First-principles data

InAl2BP4 in P3m1, neutral missing aluminum atom (site 1 of 2), supercell size: 32 atoms, reference: pure elements by PBE+D3(BJ) (remark: doubtful: it includes the strain energy of another functional's geometry) => defect formation energy 3.65 eV
Li4As3PSe8 in Cm by PET-OMat-S (machine-learned potential) => shear modulus (Hill average) 13.80 GPa, Young's modulus (Hill average) 33.29 GPa, highest zone-centre vibration of the computed cell 382.4 cm⁻¹, energy of mixing from LiAsSe2 and LiPSe2 in the C2/m structure 0.379 meV/atom, Poisson's ratio (Hill average) 0.206, longitudinal speed of sound in a polycrystal 2.967 km/s